Simulation summary

Calculations on the aqueous cleavage of the Ge-Ge bond of Ge(OGeH3)3-GeH3 (a cluster model of germanium under its native oxide) by HF (1 M etchant, 3 more waters treated explicitly, associative channel) with ωB97M-V/C-PCM//B3LYP-D4 (remark: this method missed its lab check) yield a free energy of the product complex with respect to the isolated reactants at 25 °C of 6.8 kJ mol⁻¹. With DFT-PBEsol, we obtain for the band of the O-H stretch of weakly hydrogen-bonded OH bonded to Si (the lower in wavenumber of 2 such; 2 modes per cell) at the reacting site before the step O-H* + SiMe3(NC4H8) → O-SiMe2(NC4H8)* + CH4 on α-cristobalite SiO$_2$(101) with a single-silanol density of 4.9 nm⁻² (1.6 nm² surface cell) (remark: such values missed their lab check in r2SCAN+rVV10) an intensity-weighted band center in the harmonic approximation of 3492 1/cm. Calculations on a Si atom (bonded to 3 H, and to O of the surface) of intact adsorbed SiH3Cl on bare α-Al2O3(0001) (coverage 0.73 per nm²) with PBEsol ΔSCF on r²SCAN+rVV10 geometries (remark: not checked against measurements; partly dissociated, with a bond stretched by over 18%; at best metastable, as a reacted form is lower; a bond of the surface opens) yield a ΔE$_B$(Si 2p3/2) relative to gaseous SiH$_3$Cl (reference Si bound to 3 H and Cl) of -0.61 eV. With RPBE, we obtain for a lone Zr adatom on stepped Ru(0001) at the B step (triangular microfacet) (remark: the same calculation in r2SCAN+rVV10 missed its lab check on metal adatoms) an adatom binding energy at the foot of the step, relative to the free atom (negative if bound) of -6.975 eV. Calculations on the Ga-Si pair (Ga$_{Si}$–Si$_{C}$) in 4H-SiC (4H polytype, charge 0, spin 1/2, on the hexagonal site of Si and the quasi-cubic site of C, about Cs symmetry, nucleus: Ga with 3 C at 1.95 to 1.96 Å and 1 Si at 2.29 Å, part of the defect, 2.29 Å from the atom with the most spin) with DFT-HSE06 (remark: the isotropic part lacks core polarization) yield a ⁶⁹Ga A-tensor eigenvalue of least magnitude of 90.1 MHz, an intermediate-magnitude principal value of the ⁶⁹Ga hyperfine tensor of -132 MHz and a ⁶⁹Ga principal hyperfine coupling constant (largest in magnitude) of -134 MHz. With rev-vdW-DF2, we obtain for the reaction ZrCp2Cl2* → Zr(cyclo[CCHCHCHCH])CpCl2* + H* on Si-terminated ZrSi2(021) (axes c < a < b) (remark: the barrier may be far too high, as the path may not begin at the reactant's lowest pose) a C-H separation at the saddle point for the dissociating bond of 1.31 Å, a ν$_{imag}$ of the transition state (magnitude, slab frozen) of 46 1/cm, a total net Bader charge of the adsorbed species in the TS geometry of -0.98 e and a change in forward activation energy on including zero-point energy of -0.19 eV. Calculations on the N-Y pair (N$_{O}$–Y$_{Zr}$) in monoclinic ZrO$_2$ (charge -1, spin 1/2, on the O site with 4 Zr at a mean 2.21 Å, about C1 symmetry, nucleus: O with 4 Zr at 2.14 to 2.34 Å, 2.62 Å from the atom with the most spin) with DFT-HSE06 (remark: this charge is never the stable one) yield an integrated p spin density inside the atomic PAW sphere of 0.025 electrons. Calculations on Sb on Si's site next to a vacancy of Si in diamond cubic Si (space group Fd-3m) (in its lowest form at each charge) with DFT-HSE06 (remark: the spin is unsure) yield a formation enthalpy change ΔH$_f$ of the defect (q = +1, E$_F$ = E$_{VBM}$) at -1.5% hydrostatic volumetric strain of -72 meV, a formation enthalpy change ΔH$_f$ of the defect (q = +1, E$_F$ = E$_{VBM}$) at +1.5% hydrostatic volumetric strain of 42 meV, a change in defect formation energy at +2% biaxial strain in the (001) plane, most favorable orientation, charge state +1, Fermi level at the VBM of 54 meV, a formation enthalpy change of the defect in charge state +1 with uniaxial loading along [110] to -1% strain, preferred orientation, Fermi energy at the valence-band edge of -88 meV and a formation enthalpy change of the defect in charge state +1 with uniaxial loading along [110] to +1% strain, preferred orientation, Fermi energy at the valence-band edge of -5 meV. With transition-state theory on RPBE//r²SCAN+rVV10, we obtain for the reaction N2H4(g) → N2H3* + H* (dissociative adsorption; N2H3 goes to the In atom and H to the N atom) at two bonded surface atoms (bare In and bare N) on clean InN(11-20) (1.40 nm² cell) (remark: r2SCAN+rVV10 missed its lab check on barriers; a higher saddle may lie on the way) a lg(r/s⁻¹) per free surface site, gas → TS, 1 Torr, 700 °C of 2.1, a log10 of the rate constant in s⁻¹ from the adsorbed state at 400 °C of 7.1, a log10 of the rate constant in s⁻¹ from the adsorbed state at 550 °C of 8.3 and a log10 of the rate constant in s⁻¹ from the adsorbed state at 700 °C of 9.1. With ωB97M-V//ωB97X-D3(BJ), we obtain for the gas-phase dissociation MnCp(C2Me2)(CO) → Mn(C2Me2)(CO) + Cp (C2Me2: 2-butyne) (remark: not checked against measurements; a ground state's spin is unsure; spin-contaminated) a bond dissociation energy D_0 of 3.33 eV. Calculations on the gas-phase oxygen transfer Ru(cymene) + N2O → RuO(cymene) + N2 (cymene: p-cymene) with r²SCAN-D4//ωB97X-D3(BJ) (ωB97X-V for some structures) (remark: the same calculation in ωB97M-V missed its lab check on activation energies; a lower saddle may exist; a far lower saddle may exist) yield a ΔH‡ (298 K, singlet path, vs. separated reactants) of -61.5 kJ mol⁻¹. Calculations on an O atom (of a hydroxyl; neighbours Ga at 1.95 Å (which has 4 O), Ga at 2.24 Å (5 O), In at 2.24 Å (6 O); H at 0.995 Å; 0.99 Å from the defect) at interstitial H (charge +1; as a hydroxyl; nearest metals Ga at 2.4 Å, Ga at 2.5 Å, Ga at 2.6 Å, In at 2.8 Å and Ga at 2.8 Å) in amorphous In-Ga oxide (In:Ga = 1:5) with DFT-r2SCAN (remark: such values missed their lab check; a learned potential made the glass) yield a C_Q(¹⁷O) of -4.02 MHz and an asymmetry parameter of the nuclear quadrupole interaction of 0.54. Calculations on an ordered monolayer of the alcohol C4H10O (R-OH → RO* + ½ H2, R = butyl) on bare Al(111) (4.84 molecules per nm², 1 per cell) with rev-vdW-DF2 yield a number of gauche defects in the chains of 0 per cell, a mean number of surface anchoring bonds of 2 per molecule and a bond length ⟨r(O_mol–Al_surf)⟩ of 1.95 Å. Calculations on the etch step (*Ge)GeF3 + HF(g) + NH3(g) → *GeH + GeF4(g) + NH3(g) (HF breaking the last Ge-Ge back bond, with NH3 as the proton's relay; once the site has reacted with 2 HF) on (100) germanium with a 2×1 dimer reconstruction and every dimer atom singly H-terminated (cell area 1.28 nm²) with r²SCAN+rVV10 yield a zero-point contribution to the pre-reaction co-adsorption energy of the two molecules of 0.14 eV. Calculations on a hydroxyl's O at an O vacancy holding two H (charge +2) in amorphous In-Ga-Zn oxide (In:Ga:Zn = 1:2:1) with r²SCAN ΔSCF (remark: a learned potential made the glass; without the cell's charged background, about 0.2 eV higher per unit of positive charge; some sites include a lasting rearrangement of the glass) yield an average O 1s binding energy shift of 8 sites with respect to the O average in the defect-free film of 1.47 eV, a XPS binding-energy shift of O 1s from the oxygen average in the defect-free film (lowest value among 8 sites) of 0.86 eV and a highest O 1s core-level shift among 8 sites, relative to the mean O 1s binding energy of the defect-free film of 2.08 eV. With DFT-r2SCAN, we obtain for a Ge vacancy near the SiO$_2$/strained Si$_{0.5}$Ge$_{0.5}$(001) interface (in-plane lattice parameter of Si) (3.7 Å into Si$_{0.5}$Ge$_{0.5}$ from interface 1, local environment 1 Ge + 3 Si) (remark: one site in one model; one charge is only metastable; the same calculation in HSE06 missed its lab check) an E$_t$ − E$_v$ (-1/-2), Si$_{0.5}$Ge$_{0.5}$ of 0.49 eV. With PBEsol on HSE06 geometries, we obtain for the C-C pair (C$_{B}$–C$_{N}$) in h-BN (at the measured lattice, charge +1, spin 1/2, about C2v symmetry, nucleus: B with 3 N at 1.43 to 1.51 Å, 2.85 Å from the atom with the most spin, mean of 2 alike) an isotropic hyperfine parameter a for ¹¹B of -2.64 MHz, a b(¹¹B) (A∥ = a + 2b) of -0.29 MHz, a ¹¹B quadrupolar coupling constant C$_Q$ of 3.29 MHz and a Voronoi spin population of the atom of 0.005 electrons. With ωB97M-V/SMD//B3LYP-D4 with no outer waters, we obtain for [AsO(C$_6$H$_4$O$_2$)(OH)]²⁻(aq) (trigonal pyramidal, singlet, ligand bound by 1 phenolic O; ligand, in any protonation state: catecholate) a HOMO energy level (E$_{HOMO}$) of -7.123 eV, an E(LUMO) (may correspond to a diffuse state) of 1.327 eV, an implicit-solvent free energy of solvation of -834.8 kJ mol⁻¹ and a total dipole moment (COM origin) of 7.29 D. With DFT-HSE06, we obtain for F interstitial near the amorphous Al$_2$O$_3$/amorphous InGaZn$_4$O$_7$ interface (d = 3.7 Å from interface 1 into a-Al$_2$O$_3$, bonding: 1 Al (q = +1), 2 Al (q = -1)) (remark: one site in one model) a net spin magnetic moment in charge state -1 of 0.00 μB, a F–Al bond length, the shortest bond of the F atom, in charge state -1 of 1.820 Å and an IAO atomic charge of F for the defect in charge state -1 of -0.49 e. With rev-vdW-DF2, we obtain for the reaction CH3NH2* → CH2NH2* + H* on Al/Ru-terminated RuAl(110) a C-H separation at the saddle point for the dissociating bond of 1.48 Å, a ν$_{imag}$ of the transition state (magnitude, slab frozen) of 901 1/cm, a total net Bader charge of the adsorbed species in the TS geometry of -0.06 e and a change in forward activation energy on including zero-point energy of -0.17 eV. With DFT-r2SCAN, we obtain for Ar trapped at a vacancy of Ti in TiAl$_3$ intermetallic (space group I4/mmm) (nearest neighbors of Ar: 12 Al) a net Bader charge of argon of -0.39 e and an Ar Bader volume of 17.5 Å^3. Calculations on migration of the W interstitial in nickel silicide Ni$_3$Si (space group Pm-3m) with DFT-r2SCAN yield a Q$_B$(W, TS) from Bader charge analysis of 0.39 e, a magnetic moment of W at the transition state of 0 μB, a defect relaxation volume in the saddle-point configuration of 30.0 Å^3, a nearest tungsten-nickel distance at the transition state of 2.17 Å and a nearest tungsten-silicon distance at the transition state of 2.37 Å. Calculations on a C atom (in C6H18N3Si; bonded to 3 H and N; C-N 1.50 Å; one of 4 alike) of reacted SiH(NMe2)3 (split into C6H18N3Si (on N and Si) and H (on N)) on bare (0001) face of beta-Si$_3$N$_4$ (θ = 0.67 nm⁻²) with HSE06 ΔSCF on r²SCAN+rVV10 geometries (remark: not checked against measurements; the surface is metastable, as it has a lower form; other products may be lower) yield a ΔE$_B$(C 1s) relative to gas-phase 3DMAS (C bound to 3 H and N) of 0.12 eV. Calculations on wurtzite AlN with Zn on 8.33% of the cation sites and Ti on 8.33% of the cation sites ((0001) film at -3% biaxial strain, one quasi-random Al40Zn4Ti4N48 cell, uniform polarization reversal through the layered hexagonal structure) with r²SCAN+rVV10 (remark: not checked against measurements) yield a polarization reversal barrier of 598.3 meV per formula unit, a ΔE between final and initial polarization states, E$_{final}$ − E$_{initial}$, with dopants kept on their original sites of 4.5 meV per formula unit and a half the switched polarization along c of 146.0 μC/cm2.